DFT results

formula; symmetry; system; functional; remark; result; measured
3C-SiC; F-43m; Be on Si's site, charge -2, no free-carrier scattering, 1e20 defects/cm³; PBEsol (partly with r2SCAN force constants) + T-matrix and Boltzmann transport; "the same calculation in r2SCAN missed its lab check on dopants that give free carriers; the defect's scattering is probably a little low; the change in the bonds probably reaches beyond the atoms calculated"; "phonon thermal conductivity at 200 K 632 W/mK; phonon thermal conductivity at 400 K 262 W/mK; phonon thermal conductivity at 600 K 167 W/mK"; -
gas-phase reaction Ni(acac)2 → Ni(acac) + acac; -; acac: acetylacetonato; PBE0-D3(BJ); a ground state's spin is unsure; "d(Ni-O) to the leaving ligand in the reactant 1.856 Å; total Wiberg-Mayer bond order to the leaving ligand 0.74; Σq_Bader over the atoms of the leaving ligand, reactant state -0.59 e; electronic dissociation energy with fragments kept at their geometries in the reactant 451 kJ/mol"; -
HfO2; Pca2_1; point defect Ni_{i}, in the lowest-energy configuration along its migration path; HSE; not checked against measurements; "relaxation volume at charge +2, Fermi level at the top of the valence band 15.3 Å3; defect relaxation volume in charge state +2 at EF = E_CBM 18.1 Å3"; -
clean MgO(100) surface; -; ligand transfer O* + Hacac → O-H* + acac*, which hands acac to a top Mg atom (originally bonded to 5 O), in-plane supercell area: 1.41 nm2; r2SCAN+rVV10; not checked against measurements; "E_ads of the reactant prior to reaction (more negative = stronger binding) -0.96 eV; product energy with respect to the separated reactants -1.43 eV"; -
(110) surface of molybdenum carrying 0.9 O per nm² on the terrace; -; etch step *MoO2 + *O → MoO3(g) (the Mo is an adatom, and takes O from the terrace), in-plane supercell area: 1.12 nm2; r2SCAN+rVV10; not checked against measurements; "reaction energy to the separated products 7.58 eV; ΔE to the adsorbed final state, prior to desorption 0.86 eV; desorption energy of the gaseous reaction product 6.72 eV"; -
amorphous Al2O3 with 7.2 OH per nm²; -; "reaction O-H* + Ru(EtCp)2 → O-Ru(EtCp)* + EtCpH (Ru(EtCp)2 = bis(ethylcyclopentadienyl)ruthenium) at a full inhibitor layer of acetic acid (bound by AcOH + OH* → C2H3O2* + H2O; 5.4 per nm²), less one molecule per cell,, 1.11 nm² cell, gas at 10 Pa"; transition-state theory on rev-vdW-DF2//r2SCAN+rVV10; "not checked against measurements; from a constrained structure, not a true saddle; one patch of a glass that a learned potential made; the reference layer relaxed to a lower form; the slab has a lower form; with estimated vibrations"; "Arrhenius activation energy Ea with the adsorbed state as initial state, T = 250 °C 2.65 eV; lg(k/s⁻¹) for the reaction starting from the adsorbed state, 250 °C -13.7; log kb (base 10, backward reaction, s⁻¹) at 250 °C 7.9; log10 of the probability of reaction per gas-surface collision at 250 °C -25.3"; -
PdBi; P6_3/mmc; -; GGA-PBEsol; -; "a-axis lattice constant 4.260 Å; c 5.626 Å"; a = 4.23, c = 5.69 Å (sobolevskite)
Ga2O3; C2/m; β-gallia-type structure, axes b < c < a, β = 104°, in tension along [010], other stresses relaxed; GGA-PBEsol; past the first instability in r2SCAN; "true stress at 10% tensile strain 19.0 GPa; true stress at 12.5% tensile strain 21.4 GPa; true stress at 15% tensile strain 22.8 GPa; true stress at 16.1% tensile strain 23.0 GPa; true stress at 17.5% tensile strain 22.8 GPa; true stress at 20% tensile strain 20.0 GPa"; -
dissociation of gaseous W(CO)4(PF3) into W(CO)3(PF3) and CO; -; -; r2SCAN-D4//ωB97X-D3(BJ); not checked against measurements; bond dissociation energy D_0 2.15 eV; -
wurtzite ZnO; P63mc; Ga on Zn's site, charge +1, no free-carrier scattering, 1e20 defects/cm³, averaged over directions; r2SCAN + T-matrix and Boltzmann transport; "this method missed its lab check on dopants that give free carriers; the defect's scattering is probably a little low"; "reduction in lattice thermal conductivity at 300 K 8.2 %; 1/κ_defective − 1/κ_pristine at 300 K 1.9 m K/kW"; -
neutral V atom interacting with a neutral Os atom in vacuum; -; unrestricted formalism, lowest electronic state obtained; scalar-relativistic r2SCAN; -; "⟨S²⟩ at 1.3 Å 0.75; ⟨S²⟩ at 1.4 Å 0.76; ⟨S²⟩ at 1.5 Å 0.77; ⟨S²⟩ at 1.6 Å 0.78; ⟨S²⟩ at 1.8 Å 1.06"; -
WSi2; I4/mmm; point defect Mo_{Si}, rich limits from the elemental reference phases or the onset of spontaneous vacancy formation, neglecting secondary compound phases; RPBE on r2SCAN geometries; "not checked against measurements; may not be converged with the cell's size"; "dissolution energy of Mo from bulk Mo (W-rich) 2.96 eV; dissolution energy of Mo from bulk Mo (Si-rich) 3.41 eV"; -